Calculated properties

LAK on r²SCAN geometries gives an O atom (bonded to 1 In and 2 Ga; 2.95 Å from the defect) at an O vacancy with one H 3.9 Å away (charge -1; as H on metal; the missing O was bonded to 1 In, 2 Ga and 1 Zn; the metals nearest to the vacant site are Zn at 1.5 Å, Ga at 1.8 Å, Ga at 2.1 Å, Zn at 2.6 Å and In at 3.6 Å) in In-Ga-Zn oxide (amorphous, 2:3:1 metal atomic ratio) (remark: such values missed their lab check; a learned potential made the glass; metals trap two of the electrons, and in HSE06 such forms are almost never as stable as charge +1) a quadrupole coupling C_Q of ¹⁷O of 2.86 MHz.

LAK on r²SCAN geometries gives an O atom (bonded to 4 In; 3.08 Å from the defect) at an O vacancy (charge 0; the missing O was bonded to 3 In and 1 Ga; nearest metals In at 1.9 Å, In at 2.1 Å, In at 2.4 Å, Ga at 2.4 Å and Ga at 3.7 Å) in In-Ga-Zn oxide (amorphous, 3:2:1 metal atomic ratio) (remark: such values missed their lab check; a learned potential made the glass; it may ionize in a larger cell) a quadrupole coupling C_Q of ¹⁷O of -1.64 MHz.